tetragonal MnCo5Ga2 in I4/mmm by DFT (r2SCAN) → formation energy -0.1 eV per atom
C15 ScAl2 in Fd-3m by r2SCAN+rVV10 → formation energy -0.5 eV per atom [observed: formation enthalpy = -141.6 kJ/mol (reaction calorimetry)]
orthorhombic ScHf15N8 in Imm2 by DFT (r2SCAN) → formation energy -1.3 eV per atom
pyrochlore La2Hf2O7 in Fd-3m by DFT (r2SCAN) → formation energy -3.9 eV per atom
hexagonal Ti3Nb2Ge3 in P63/mcm by r2SCAN+rVV10 → formation energy -0.7 eV per atom
KSrP in Pnma by hybrid DFT (HSE06) → formation energy -0.8 eV per atom
monoclinic Mg2NbN3 in C2/c by r2SCAN+rVV10 → formation energy -1.3 eV per atom
trigonal Mg18Zn18OSe17S18 in P3m1 by r2SCANh → formation energy -1.3 eV per atom
IrCu2 in C2/m by DFT (r2SCAN) → formation energy 0.0 eV per atom
BaCdAsF in P4/nmm by DFT (r2SCAN) → formation energy -2.1 eV per atom
monoclinic BaV3O8 in P21/m by DFT (r2SCAN) → formation energy -2.8 eV per atom
langasite-type Ba3Zn3(TeO6)(PO4)2 by DFT (r2SCAN) → formation energy -2.4 eV per atom
monoclinic LiNb5O8 in P21/c by DFT (r2SCAN) → formation energy -2.5 eV per atom
cubic CdPd3O4 in Pm-3n by DFT (r2SCAN) → formation energy -0.8 eV per atom
tetragonal Pd4S in P-421c by OFR2 → formation energy -0.2 eV per atom [observed: formation enthalpy = -16.5 kcal/mol, or -0.143 eV/atom (298 K)]
tetragonal Mn7ZnN2 in P4/mmm by r2SCAN+rVV10 → formation energy -0.4 eV per atom
tetragonal BiOS in I4/mmm by optB86b-vdW → formation energy -0.9 eV per atom
monoclinic KAuI4 in P21/c by r2SCAN+rVV10 → formation energy -0.6 eV per atom
Y2TiN3 in Immm by DFT (PBEsol) → formation energy -1.7 eV per atom
Cu2MgSiTeSe3 in Cm by DFT (r2SCAN) → formation energy -0.6 eV per atom
monoclinic OsPt15B16 in Cm by DFT (r2SCAN) → formation energy -0.2 eV per atom
tetragonal ordered LiIn0.5Al0.5Te2 in I-4 by HSE06+D3 → formation energy -0.8 eV per atom
NaCl-type CaTe by r2SCAN+rVV10 → formation energy -1.9 eV per atom [observed: formation enthalpy = -263.6 kJ/mol (B1, 298.15 K)]
PaOs3 in Pm-3m by r2SCAN+rVV10 → formation energy -0.1 eV per atom
CuHf2S4 in Fd-3m by r2SCAN+rVV10 → formation energy -1.5 eV per atom
tetragonal ordered Mg0.25Cd0.25Zn0.5Se in I-42m by hybrid DFT (HSE06) → formation energy -1.0 eV per atom
Hf12Sn3TaO32 in C2 by DFT (r2SCAN) → formation energy -3.3 eV per atom
Pd16C in Im-3m, no spin by DFT (r2SCAN) → formation energy 0.0 eV per atom
trigonal ordered Sn0.25Ge0.75O2 in P3221 by DFT (r2SCAN) → formation energy -1.7 eV per atom
orthorhombic Na2PdS2 in Cmc21 by HSE06+D3 → formation energy -1.0 eV per atom
orthorhombic Cu3NbTe2S2 in Cmm2 by HSE06+D3 → formation energy -0.5 eV per atom
rhombohedral In8Al24SbP31 in R3m by r2SCANh → formation energy -0.6 eV per atom